compound; symmetry; case; method; result
CaAg2GaF8; P2/m; -; r2SCAN meta-GGA; "maximum phonon frequency 534 cm⁻¹; ωLO,max at Γ 534 cm⁻¹; first moment of the normalized phonon density of states 235 cm⁻¹; first-moment Debye temperature 452 K; largest gap in the phonon spectrum 0 cm⁻¹; zero-point vibrational energy (ZPVE) 43.8 meV/atom"
BiRuTe; P21/c; mobile electrons; HSE06+SOC; "maximum PF/τ at 300 K 18 ×10¹⁰ W/(m K² s); maximum PF/τ at 600 K 41 ×10¹⁰ W/(m K² s); maximum PF/τ at 900 K 59 ×10¹⁰ W/(m K² s)"